Calculated properties

Within r2SCAN+rVV10, GaN(10-10) terminated by one NH$_2$ per top Ga and one H per top N, after NH$_2$→Br substitution of 4.1 per nm² (0.99 nm² cell) (remark: from a provisional projection) is found to have a mean Br-Ga ICOHP for added Br bonded to 1 Ga of -5.76 eV and an ICOBI-derived mean bond order of Br–Ga bonds formed by added Br having 1 Ga in the first coordination shell of 0.79.